According to HSE06, the (11-1) surface of Ca2(O2)F2 (C2/m) (ending in F over O, from the bulk band edges) has an electron affinity of 0.50 eV.
According to r²SCAN, the (100) surface of pseudocubic Si3P4 (P-43m) (ending in 2 P over 2 Si, from the bulk band edges) has an electron affinity of 5.15 eV.
According to HSE06, Mg$_3$BiSb(01$\bar{1}$1) surface (P3m1) (Sb termination above Mg, from the bulk band edges) has an electron affinity of 4.64 eV.
At the r²SCAN level, the (0001) surface of β-MoSi2 (P6222) (ending in MoSi2 over MoSi2, from the bulk band edges) shows an electron affinity of 3.69 eV.
At the HSE06 level, the (110) surface of CaInAlS4 (Cmcm) (ending in InAl over S, from the bulk band edges) shows an electron affinity of 4.34 eV.
At the r²SCAN level, the (11-2) surface of PdPt2F9 (C2) (ending in PtF2 over F, from the bulk band edges) shows an electron affinity of 7.28 eV.
According to HSE06, chondrodite Mg$_5$Si$_2$O$_8$F$_2$(10$\bar{2}$) surface (F termination above Mg, from the bulk band edges) has an electron affinity of 0.49 eV.
At the r²SCAN+rVV10 level, C$_{13}$H$_{10}$CdFNO$_5$($\bar{1}$11) surface (P$\bar{1}$) (O (out of C$_2$O$_2$) termination above CHO (out of C$_2$H$_5$O$_2$F), CH$_4$OF (out of C$_2$H$_5$O$_2$F), C$_2$O (out of C$_2$O$_2$) and 2 C, from the bulk band edges) shows an electron affinity of 3.68 eV.